Task: estimate the r²SCAN ΔSCF result for a Ga atom (neighbours O at 1.82, 1.83, 1.90, 2.15 and 2.26 Å; nearest metal Ga at 2.90 Å) in a-In-Ga-O (cation ratio In:Ga = 1:5) (pristine, quenched model 7) (remark: not checked against measurements; a learned potential made the glass).
Answer: Ga 2p core-level binding energy shift relative to the Ga average in the defect-free film 0.27 eV

Q: What does HSE06 ΔSCF on r²SCAN geometries give for a Ga atom (with a share of the trapped electrons; neighbours O at 1.89, 1.93 and 1.94 Å; nearest metal Zn at 2.47 Å; 1.49 Å from the defect) at an O vacancy (charge 0; the missing O was bonded to 1 Ga and 2 Zn; nearest metals Ga at 1.5 Å, Zn at 1.5 Å, Zn at 2.1 Å, Ga at 3.2 Å and Zn at 3.4 Å) in a-Ga-Zn-O (cation ratio Ga:Zn = 1:2) (remark: not checked against measurements; a learned potential made the glass)?
A: The Ga 2p core-level binding energy shift relative to the Ga average in the defect-free film is -0.10 eV.

Task: estimate the HSE06 ΔSCF on r²SCAN geometries result for a Ga atom (with a share of the trapped electrons; neighbours O at 1.92, 1.93 and 1.96 Å; nearest metal Ga at 2.39 Å; 3.39 Å from the defect) at interstitial H (charge -1; as a hydroxyl; nearest metals Ga at 2.5 Å, Ga at 2.5 Å, Ga at 2.5 Å, Zn at 2.6 Å and Ga at 3.2 Å) in a-Ga-Zn-O (cation ratio Ga:Zn = 5:1) (remark: not checked against measurements; a learned potential made the glass; metals trap two of the electrons; without the cell's charged background, about 0.2 eV higher per unit of positive charge).
Answer: Ga 2p core-level binding energy shift relative to the Ga average in the defect-free film -0.17 eV

Task: estimate the LAK ΔSCF on r²SCAN geometries result for a Ga atom (neighbours O at 1.86, 1.87 and 1.98 Å; H at 1.54 Å; nearest metal Ga at 2.83 Å; 1.54 Å from the defect) at interstitial H (charge -1; as H on metal; nearest metals Ga at 1.5 Å, Ga at 3.3 Å, Zn at 3.3 Å, Ga at 3.3 Å and Ga at 3.4 Å) in a-Ga-Zn-O (cation ratio Ga:Zn = 2:1) (remark: not checked against measurements; a learned potential made the glass; usually not the lowest form at this charge; includes a lasting rearrangement of the glass; without the cell's charged background, about 0.2 eV higher per unit of positive charge).
Answer: Ga 2p core-level binding energy shift relative to the Ga average in the defect-free film 0.02 eV

Q: What does r²SCAN ΔSCF give for a Ga atom (neighbours O at 1.79, 1.83, 1.89 and 1.99 Å; nearest metal Zn at 2.76 Å; 2.69 Å from the defect) at an O vacancy (charge +2; the missing O was bonded to 2 Ga and 1 Zn; nearest metals Ga at 1.8 Å, Zn at 2.5 Å, Ga at 2.6 Å, Ga at 2.7 Å and Ga at 3.4 Å) in amorphous Ga-Zn oxide (Ga:Zn = 1:1) (remark: not checked against measurements; a learned potential made the glass; includes a lasting rearrangement of the glass; without the cell's charged background, about 0.2 eV higher per unit of positive charge)?
A: The Ga 2p core-level binding energy shift relative to the Ga average in the defect-free film is 0.97 eV.

Task: estimate the PBEsol ΔSCF on r²SCAN geometries result for an interstitial platinum atom in GaN (gallium nitride) (charge +4, atom: Ga with 4 N at 1.82 to 2.19 Å, 1 Pt at 2.45 Å and 1 Ga at 2.61 Å, 2.5 Å from the defect) (remark: such values missed their lab check, which had only other elements).
Answer: ΔE_B(Ga 2p) relative to the perfect crystal 2.39 eV

Q: What does HSE06 ΔSCF on r²SCAN geometries give for a Ga atom (neighbours O at 1.84, 1.86 and 1.94 Å; H at 1.58 Å; nearest metal Ga at 3.09 Å; 1.58 Å from the defect) at an O vacancy holding one H (charge +1; as H on metal; the missing O was bonded to 2 Ga and 1 Zn; nearest metals Ga at 1.7 Å, Ga at 2.2 Å, Zn at 2.7 Å, Ga at 2.9 Å and Ga at 3.5 Å) in amorphous phase of In-Ga-Zn-O with 1:4:1 cation stoichiometry (remark: not checked against measurements; a learned potential made the glass; without the cell's charged background, about 0.2 eV higher per unit of positive charge)?
A: The Ga 2p core-level binding energy shift relative to the Ga average in the defect-free film is 0.13 eV.

Task: estimate the LAK ΔSCF on r²SCAN geometries result for a Ga atom (neighbours O at 1.83, 1.86 and 1.96 Å; H at 1.56 Å; nearest metal Ga at 2.90 Å; 1.56 Å from the defect) at an O vacancy holding two H (charge +2; as one H on metal and a hydroxyl; the missing O was bonded to 2 Ga and 2 Zn; nearest metals Zn at 1.5 Å, Ga at 1.9 Å, Zn at 2.2 Å, Ga at 2.3 Å and Ga at 3.3 Å) in amorphous phase of In-Ga-Zn-O with 1:3:2 cation stoichiometry (remark: not checked against measurements; a learned potential made the glass; without the cell's charged background, about 0.2 eV higher per unit of positive charge).
Answer: Ga 2p core-level binding energy shift relative to the Ga average in the defect-free film 0.53 eV

Task: estimate the LAK ΔSCF on r²SCAN geometries result for a Ga atom (with a share of the trapped electrons; neighbours O at 1.85, 1.87 and 1.89 Å; nearest metal In at 2.79 Å; 1.69 Å from the defect) at an O vacancy (charge 0; the missing O was bonded to 2 In and 1 Ga; nearest metals In at 1.6 Å, Ga at 1.7 Å, In at 2.6 Å, In at 3.3 Å and In at 3.6 Å) in a-In-Ga-O (cation ratio In:Ga = 2:1) (remark: not checked against measurements; a learned potential made the glass).
Answer: Ga 2p core-level binding energy shift relative to the Ga average in the defect-free film -0.66 eV

Task: estimate the r²SCAN ΔSCF result for O on P's site next to O on P's site in zinc-blende GaP (F-43m) (charge +2, atom: Ga with 2 O at 1.98 Å and 2 P at 2.43 Å, 2.0 Å from the defect) (remark: such values missed their lab check, which had only other elements; one k-point can split like atoms by about 0.3 eV).
Answer: ΔE_B(Ga 2p) relative to the perfect crystal 1.29 eV, Ga 2p BE shift due to initial-state effects, relative to the perfect lattice 0.87 eV and final-state term of the Ga 2p CLS (referenced to the defect-free bulk) 0.42 eV

Task: estimate the PBEsol ΔSCF on HSE06 geometries result for a Ga atom (bonded to 4 N at 1.92 to 2.10 Å; 4.6 Å from the defect's centre; 1.5 Å into the GaN from the interface at the Ga face (0001) of GaN) at a Ga vacancy (charge -3; 6.1 Å into the GaN from the interface at the Ga face (0001) of GaN) in a stack of GaN(0001)–Al₂O₃ interface structure (remark: atoms' shifts narrowly missed their lab check; one small model of the interface; the glass has partly ordered).
Answer: Ga 2p XPS peak shift towards higher binding energy from the mean peak position inside defect-free GaN -0.74 eV, initial-state contribution to the Ga 2p core-level shift relative to the mean line position inside defect-free GaN -0.84 eV and total Ga 2p BE shift minus its initial-state part (ref. mean line inside defect-free GaN) 0.10 eV

Q: What does r²SCAN ΔSCF give for a complex of arsenic on the gallium site and gallium-site boron in GaAs (gallium arsenide) (charge 0, atom: Ga with 4 As at 2.44 to 2.49 Å, 4.0 Å from the defect) (remark: such values missed their lab check, which had only other elements; one k-point can split like atoms by about 0.3 eV)?
A: The ΔE_B(Ga 2p) relative to the perfect crystal is 0.09 eV, the Ga 2p BE shift due to initial-state effects, relative to the perfect lattice is 0.11 eV and the final-state term of the Ga 2p CLS (referenced to the defect-free bulk) is -0.02 eV.

Task: estimate the PBEsol ΔSCF on HSE06 geometries result for a Ga atom (bonded to 3 O at 1.83 to 1.88 Å and 1 N at 1.87 Å; bonded to the added N; 1.0 Å into the amorphous In3GaZn2O8 from the interface) at N on O's site with added H (charge 0; 0.9 Å into the amorphous In3GaZn2O8 from the interface) in a stack of amorphous HfO2 on amorphous In3GaZn2O8 (remark: atoms' shifts narrowly missed their lab check; one small model of the interface).
Answer: change in the same atom's Ga 2p binding energy on introducing the defect -0.10 eV, contribution of initial-state effects to the gallium 2p XPS shift compared with the same atom without the defect 0.05 eV and Ga 2p ΔBE, final-state part (with defect minus without, same atom) -0.15 eV

Task: estimate the r²SCAN ΔSCF result for a Ga atom (with a share of the trapped electrons; neighbours O at 1.87, 1.91 and 1.98 Å; nearest metal In at 2.68 Å; 1.53 Å from the defect) at an O vacancy (charge 0; the missing O was bonded to 2 In, 1 Ga and 1 Zn; nearest metals Ga at 1.5 Å, In at 2.1 Å, In at 2.6 Å, Zn at 2.9 Å and Zn at 3.0 Å) in amorphous phase of In-Ga-Zn-O with 3:2:1 cation stoichiometry (remark: not checked against measurements; a learned potential made the glass).
Answer: Ga 2p core-level binding energy shift relative to the Ga average in the defect-free film -0.51 eV

Task: estimate the HSE06 ΔSCF on r²SCAN geometries result for a Ga atom (with a share of the trapped electrons; neighbours O at 1.80, 1.83, 1.85 and 1.88 Å; nearest metal Ga at 2.90 Å; 2.29 Å from the defect) at an O vacancy (charge 0; the missing O was bonded to 4 Ga; nearest metals Ga at 2.0 Å, Ga at 2.1 Å, Ga at 2.3 Å, Ga at 2.3 Å and Ga at 3.1 Å) in amorphous-phase Ga₂O₃ (remark: not checked against measurements; a learned potential made the glass).
Answer: Ga 2p core-level binding energy shift relative to the Ga average in the defect-free film 0.20 eV